## ZnCd₄S₂Se₃ (Imm2)
PET-OMat-S (machine-learned potential) results
E_form: -0.65 eV/atom

## ZnAu₂Pt (P4mm)
r²SCAN+rVV10 results
E_form: -0.23 eV/atom

## Al2PSb (I-42d)
DFT (LDA) results
remark: doubtful: it includes the strain energy of another functional's geometry
E_form: -0.35 eV/atom

## NiTaTi (Fmmm)
SevenNet-l3i5 (machine-learned potential) results
E_form: -0.29 eV/atom

## SiGe7 (R3)
PET-OMat-S (machine-learned potential) results
E_form: 0.13 eV/atom

## Al₂S₂Se (Imm2)
DFT (PBEsol) results
E_form: -0.96 eV/atom

## In3GaAlP5 (Imm2)
PET-OMAD-S (machine-learned potential) results
E_form: -0.30 eV/atom

## In₂Ga₂Te₅Se (Cm)
rVV10 results
E_form: -0.28 eV/atom

## AuTaO3 (R-3c)
N12 results
E_form: -1.65 eV/atom

## Au₃Mo (Pmmn)
PET-OMat-S (machine-learned potential) results
E_form: 0.31 eV/atom

## In₂Al₂P₂AsSb (P1)
LAK results
remark: doubtful: it includes the strain energy of another functional's geometry
E_form: -0.46 eV/atom

## Si₂Sn (P4/nmm)
DFT (PBEsol) results
E_form: 0.25 eV/atom